DFT results

r2SCAN+rVV10 gives the BaPtZn (10-12) surface (P63/mmc) a surface energy of 0.77 J/m2.
r2SCAN+rVV10 predicts that Pb6HBr13 (C2/m) has a density of 6.44 g/cm³ and a cohesive energy of 2.97 eV/atom.